Computed values

- Si$_3$N$_4$ on polar Al$_{0.25}$Ga$_{0.75}$N surfaces, N atom (bonded to 3 Si at 1.66 to 1.76 Å; 5.3 Å from the defect's centre; 5.4 Å into the amorphous Si3N4 from the interface at the metal face (0001) of Al0.25Ga0.75N) at an N vacancy (charge 0; spin moment 1 μB; 3.7 Å into the amorphous Si3N4 from the interface at the N face (000-1) of Al0.25Ga0.75N) in a stack: PBEsol ΔSCF on HSE06 geometries (remark: atoms' shifts narrowly missed their lab check; one small model of the interface; the carrier is trapped on other atoms nearby; includes this model's interface dipole) N 1s core-level shift in the initial-state approximation, relative to the average for atoms inside the Al$_{0.25}$Ga$_{0.75}$N in the absence of the defect -0.28 eV, core-hole screening term in the nitrogen 1s photoemission shift from the mean line inside the Al$_{0.25}$Ga$_{0.75}$N before the defect is introduced 0.76 eV